DFT results

Within PBEsol ΔSCF on r2SCAN+rVV10 geometries, a Cl atom (bonded to Al; Cl-Al 2.07 Å) of intact adsorbed AlCl3 on Si(100)-(2×1):F with F–Si–Si–F dimers (coverage = 0.85/nm2) (remark: its lab check passed, but had no case like this; at best metastable, as a reacted form is lower) is found to have a core-level Cl 2p3/2 binding energy (from the vacuum level of the adsorbate-free surface, calibrated to one measured line) of 205.15 eV.
A surface Cl atom (bonded to Si; 1.9 Å below the adsorbate-free surface's top heavy atom) beside intact adsorbed RuO4 on Cl/Si₀.₅Ge₀.₅(100)-(2×1) with two Cl per dimer, one on each atom (coverage = 0.82/nm2) was studied in HSE06 ΔSCF on r2SCAN+rVV10 geometries (remark: its lab check passed, but had no case like this; one random arrangement of the alloy; at best metastable, as a reacted form is lower; a bond of the surface opens), where its core-level Cl 2p3/2 binding energy (from the vacuum level of the adsorbate-free surface, calibrated to one measured line) equals 204.95 eV.
Within r2SCAN ΔSCF on r2SCAN+rVV10 geometries, a Cl atom (in Cl3Si; bonded to Si; one of 2 alike) of reacted SiCl4 (split into Cl3Si (on C and Si) and Cl (on Si)) on bare 4H-SiC(112̄0) (coverage = 0.93/nm2) (remark: its lab check passed, but had no case like this; other products may be lower) is found to have a core-level Cl 2p3/2 binding energy (from the vacuum level of the adsorbate-free surface, calibrated to one measured line) of 205.65 eV.
Within r2SCAN ΔSCF on r2SCAN+rVV10 geometries, a Cl atom (in ClH2Si; bonded to Si) of the adsorbed product of the step O-H* + SiH2Cl2 → O-SiH2Cl* + HCl on wurtzite ZnO(101̄0) hydroxylated to 3.0 terminal and 3.0 bridging OH plus 3.0 adsorbed H₂O per nm² (coverage = 0.75/nm2) (remark: its lab check passed, but had no case like this; the product may have lower forms) is found to have a core-level Cl 2p3/2 binding energy (from the vacuum level of the adsorbate-free surface, calibrated to one measured line) of 204.50 eV.
Within HSE06 ΔSCF on r2SCAN+rVV10 geometries, a Cl atom (in Cl3Hf; bonded to Hf; Cl-Hf 2.37 Å) of the adsorbed product of the step HfCl4 → HfCl3* + Cl* on bare α-quartz SiO₂(0001), closed by siloxane bridges (coverage = 0.70/nm2) (remark: its lab check passed, but had no case like this; the product may have lower forms) is found to have a core-level Cl 2p3/2 binding energy (from the vacuum level of the adsorbate-free surface, calibrated to one measured line) of 204.17 eV.
Within r2SCAN ΔSCF on r2SCAN+rVV10 geometries, a Cl atom (in Cl3Si; bonded to Si; one of 3 alike) of reacted SiCl4 (split into Cl3Si (on P) and Cl (on In)) on bare InP(110) surface (coverage = 0.68/nm2) (remark: its lab check passed, but had no case like this; other products may be lower) is found to have a core-level Cl 2p3/2 binding energy (from the vacuum level of the adsorbate-free surface, calibrated to one measured line) of 205.10 eV.
Within r2SCAN ΔSCF on r2SCAN+rVV10 geometries, a Cl atom (in Cl2HSi; bonded to Si, and to Al of the surface) of reacted SiHCl3 (split into Cl2HSi (on Al) and Cl (on Al)) on bare Al(111) (coverage 0.91 per nm²) (remark: its lab check passed, but had no case like this; other products may be lower) is found to have a core-level Cl 2p3/2 binding energy (from the Fermi level, calibrated to one measured line) of 199.43 eV.
Within HSE06 ΔSCF on r2SCAN+rVV10 geometries, a Cl atom (bonded to B; accepting an H bond from N; one of 2 alike) of intact adsorbed BCl3 on aminated monoclinic HfO2(001), with 3.8 bridging NH2 and 3.8 bridging OH per nm² (coverage 0.95 per nm²) (remark: its lab check passed, but had no case like this; the surface is metastable, as it has a lower form) is found to have a core-level Cl 2p3/2 binding energy (from the vacuum level of the adsorbate-free surface, calibrated to one measured line) of 203.50 eV.
A Cl atom (bonded to Si, and to Al of the surface; one of 2 alike) of intact adsorbed Si2Cl6 on bare AlN(101̄0) surface (coverage = 1.08/nm2) was studied in PBEsol ΔSCF on r2SCAN+rVV10 geometries (remark: its lab check passed, but had no case like this; at best metastable, as a reacted form is lower), where its core-level Cl 2p3/2 binding energy (from the vacuum level of the adsorbate-free surface, calibrated to one measured line) equals 206.11 eV.
A Cl atom (in Cl4Ta; bonded to Ta) of the adsorbed product of the step O-H* + TaCl5 → O-TaCl4* + HCl on hydroxylated monoclinic ZrO₂ (1̄11) facet with 4.5 μ-OH groups per nm² (coverage = 0.75/nm2) was studied in r2SCAN ΔSCF on r2SCAN+rVV10 geometries (remark: its lab check passed, but had no case like this; the product may have lower forms), where its core-level Cl 2p3/2 binding energy (from the vacuum level of the adsorbate-free surface, calibrated to one measured line) equals 203.12 eV.
A Cl atom (in Cl3Zr; bonded to Zr, and to In of the surface; one of 2 alike) of reacted ZrCl4 (split into Cl3Zr (on In and O) and Cl (on In)) on uncovered (111) face of In₂O₃ in its bixbyite form (coverage = 0.56/nm2) was studied in HSE06 ΔSCF on r2SCAN+rVV10 geometries (remark: its lab check passed, but had no case like this; other products may be lower), where its core-level Cl 2p3/2 binding energy (from the vacuum level of the adsorbate-free surface, calibrated to one measured line) equals 203.79 eV.
Within RPBE ΔSCF on r2SCAN+rVV10 geometries, a Cl atom (bonded to 3 Ta of the surface) of reacted MoO2Cl2 (split into ClMo (on Ta), 2 × O (on Ta) and Cl (on Ta)) on bare θ-TaN(0001), ending in Ta (coverage = 1.12/nm2) (remark: its lab check passed, but had no case like this; the surface is metastable, as it has a lower form; other products may be lower) is found to have a core-level Cl 2p3/2 binding energy (from the Fermi level, calibrated to one measured line) of 200.14 eV.